compound; case; theory; remark; thermochemical threshold energy at 0 K [eV]
gas-phase dissociative ionization e⁻ + Sn(CH2Ph)Cl3 → Sn(CH2Ph)Cl2 + Cl⁺ + 2 e⁻; -; B2GP-PLYP-D3(BJ)//ωB97X-D3(BJ); not checked against measurements; 16.51
O⁻ + BF⁺ ion-pair channel of gas-phase BOF under electron impact; -; CCSD(T)//ωB97X-D3(BJ); not checked against measurements; 17.00
dissociative ionization of gas-phase TaF5(CO) by electron impact to give TaF4(CO)⁺ + F + 2e⁻; -; PBE0-D3(BJ)//ωB97X-D3(BJ); not checked against measurements; 13.07
dissociation of an isolated ScBr3 molecule into ScBr2 and Br⁻ upon capture of a free electron; -; PBE0-D3(BJ)//ωB97X-D3(BJ); not checked against measurements; 1.21
gas-phase dissociative ionization e⁻ + SiMeF → SiF + CH3⁺ + 2 e⁻; -; ωB97M-V//ωB97X-D3(BJ); not checked against measurements; 13.02
gas-phase DEA reaction MnI3 + e⁻ → MnI2⁻ + I; -; ωB97M-V//ωB97X-D3(BJ); "not checked against measurements; spin-contaminated"; -1.11
gas-phase dissociative ionization e⁻ + SiMeCl → SiMe⁺ + Cl + 2 e⁻; -; r²SCAN-D4//ωB97X-D3(BJ); not checked against measurements; 11.68
gas-phase electron-impact dissociative ionization BeBr + e⁻ → Be⁺ + Br + 2e⁻; -; B2GP-PLYP-D3(BJ)//ωB97X-D3(BJ); not checked against measurements; 12.21
gas-phase dissociative ionization e⁻ + SiH(OMe)2 → SiH(OMe)⁺ + OCH3 + 2 e⁻; -; PBE0-D3(BJ)//ωB97X-D3(BJ); not checked against measurements; 11.59
the gas-phase ion-pair formation e⁻ + HfCl(OMe) → HfCl⁺ + OCH3⁻ + e⁻; -; ωB97M-V//ωB97X-D3(BJ); "not checked against measurements; the spin-orbit correction may lower a closed shell slightly too much; spin-contaminated"; 10.84
gas-phase dissociative ionization e⁻ + ZnMe2(thf) → ZnMe(thf) + CH3⁺ + 2 e⁻; thf: tetrahydrofuran; PBE0-D3(BJ)//ωB97X-D3(BJ); not checked against measurements; 13.08
gas-phase dissociative electron attachment e⁻ + Zn(OH)(hfac) → Zn(hfac)⁻ + OH; hfac: hexafluoroacetylacetonato; r²SCAN-D4//ωB97X-D3(BJ); not checked against measurements; 1.73
gas-phase DEA reaction CCl2BrI + e⁻ → CClBrI⁻ + Cl; -; r²SCAN-D4//ωB97X-D3(BJ); not checked against measurements; 0.46
formation of a rearranged As(CF3)⁺ ion via e⁻ + AsH(CF3) → As(CF3)⁺ + H + 2e⁻ in the gas phase; -; B2GP-PLYP-D3(BJ)//ωB97X-D3(BJ); not checked against measurements; 11.47
dissociation of an isolated GaCl3(NH3) molecule into GaCl2(NH3) and Cl⁻ upon capture of a free electron; -; CCSD(T)//ωB97X-D3(BJ); not checked against measurements; 1.01
gas-phase ion-pair formation e⁻ + Zn(OH)(hfac) → Zn(OH)⁺ + hfac⁻ + e⁻; hfac: hexafluoroacetylacetonato; B2GP-PLYP-D3(BJ)//ωB97X-D3(BJ); not checked against measurements; 8.93
gas-phase DEA reaction TeO2Cl + e⁻ → TeO2⁻ + Cl; -; B2GP-PLYP-D3(BJ)//ωB97X-D3(BJ); not checked against measurements; -1.25
gas-phase dissociative ionization e⁻ + Rh(allyl)(CO)2 → Rh(allyl)(CO)⁺ + CO + 2 e⁻; -; B2GP-PLYP-D3(BJ)//ωB97X-D3(BJ); not checked against measurements; 9.70
gas-phase dissociative electron attachment e⁻ + Ta(NEt2)2 → Ta(NEt2)⁻ + NEt2; -; B2GP-PLYP-D3(BJ)//ωB97X-D3(BJ); not checked against measurements; 4.05
the gas-phase ion-pair formation e⁻ + ZrH2F → ZrHF⁺ + H⁻ + e⁻; -; r²SCAN-D4//ωB97X-D3(BJ); not checked against measurements; 9.50
the gas-phase dissociative ionization e⁻ + MoFCl → MoF⁺ + Cl + 2 e⁻; -; r²SCAN-D4//ωB97X-D3(BJ); not checked against measurements; 12.33
the gas-phase dissociative electron attachment e⁻ + ZnCl(hmds) → ZnCl + hmds⁻; hmds: bis(trimethylsilyl)amido; r²SCAN-D4//ωB97X-D3(BJ); not checked against measurements; 1.30
the gas-phase dissociative electron attachment e⁻ + BMeCl → BCl⁻ + CH3; -; PBE0-D3(BJ)//ωB97X-D3(BJ); not checked against measurements; 2.92
gas-phase dissociative ionization e⁻ + CH2NMe2 → NMe2 + CH2⁺ + 2 e⁻; parent molecule: dimethylaminomethyl radical; ωB97M-V//ωB97X-D3(BJ); not checked against measurements; 14.41
gas-phase dissociative ionization e⁻ + GeMe3(NHMe) → GeMe2(NHMe) + CH3⁺ + 2 e⁻; -; r²SCAN-D4//ωB97X-D3(BJ); not checked against measurements; 13.14
gas-phase ion-pair formation e⁻ + YMe → Y⁺ + CH3⁻ + e⁻; -; ωB97M-V//ωB97X-D3(BJ); "not checked against measurements; a ground state's spin is unsure; spin-contaminated"; 8.95
gas-phase dissociative electron attachment e⁻ + BMe2(O2CH) → BMe2⁻ + O2CH; -; ωB97M-V//ωB97X-D3(BJ); not checked against measurements; 5.74
the gas-phase dissociative ionization e⁻ + GeH2(NMe2) → GeH2 + NMe2⁺ + 2 e⁻; -; ωB97M-V//ωB97X-D3(BJ); "not checked against measurements; a ground state's spin is unsure; the ion is taken intact, though it has a lower isomer"; 10.83
dissociative ionization of gas-phase OsI2 by electron impact to give OsI⁺ + I + 2e⁻; -; B2GP-PLYP-D3(BJ)//ωB97X-D3(BJ); "not checked against measurements; includes a large, rough spin-orbit shift"; 11.20
gas-phase dissociative ionization e⁻ + LaCl3(NCMe) → LaCl3⁺ + MeCN + 2 e⁻; NCMe: acetonitrile; ωB97M-V//ωB97X-D3(BJ); not checked against measurements; 11.27
dissociative ionization of gas-phase SiHBr2I by electron impact to give SiBr2I⁺ + H + 2e⁻; -; r²SCAN-D4//ωB97X-D3(BJ); not checked against measurements; 11.00
gas-phase dissociative electron attachment e⁻ + WF5(OtBu) → WF4(OtBu)⁻ + F; -; ωB97M-V//ωB97X-D3(BJ); not checked against measurements; 3.16